Simulation summary

Compound	Space group	Case	Theory	Remark	E_form [eV/atom]	measured
ScBa2TaO6	P4/mmm	-	SevenNet-0 (machine-learned potential)	-	-3.2	-
AlDyGd	Pnma, no. 62	-	PBE+U	-	-0.3	-
N2NbTi	Fd-3m, no. 227	-	MACE-MPA-0 (machine-learned potential)	-	-1.4	-
As10Cu3NiTl	R3m, no. 160	-	PBE	-	0.1	-
SiO2 (silica)	I41/amd, no. 141	-	PBE	-	-2.6	SiO2 (α-tridymite): formation enthalpy = -909 kJ/mol, or -3.14 eV/atom
Br4Cd2F2Zn	P4/mmm, no. 123	-	PET-MAD-S 1.6 (machine-learned potential)	-	-1.5	-
AlB2N4Y	P-6m2, no. 187	-	LDA	doubtful: it includes the strain energy of another functional's geometry	0.2	-
ordered Ni2In1.5Al1.5	P2/m, no. 10	-	PW91	doubtful: it includes the strain energy of another functional's geometry	-0.3	-
CuS4TlY2	Cmcm, no. 63	-	r2SCAN+rVV10	-	-1.8	-
C3Ge3Si4Sn2	P3m1, no. 156	-	rev-vdW-DF2	-	0.2	-
As4CMoTi4	P3m1, no. 156	-	PBE	doubtful	-0.5	-
ordered Hf0.5Zr0.5N	C2/m, no. 12	-	MS2	doubtful: it includes the strain energy of another functional's geometry	-1.9	-
ordered In0.5Al0.5P	Pmc21, no. 26	-	r2SCAN+D3(BJ)	doubtful: it includes the strain energy of another functional's geometry	-0.5	-
Nb2Se3Te	P-6m2	P3m1 order with 15% unlike pairs	SevenNet-0 (machine-learned potential)	doubtful: it includes the strain energy of another functional's geometry	-0.7	-
CdCl4Sn	C2/m, no. 12	-	optB88-vdW	doubtful: it includes the strain energy of another functional's geometry	-1.2	-
ordered InTe0.5S0.5	Fmmm, no. 69	-	LDA	doubtful: it includes the strain energy of another functional's geometry	-0.4	-